According to MACE-MPA-0 (machine-learned potential), BaSrZrRuO6 (Pmmm, No. 47) (remark: doubtful: the cell and its end members may not have kept one structure) has an energy of mixing ΔE_mix (reference states: Sr2ZrRuO6 and Ba2ZrRuO6, both in space group P4/mmm) of 1.846 meV/atom.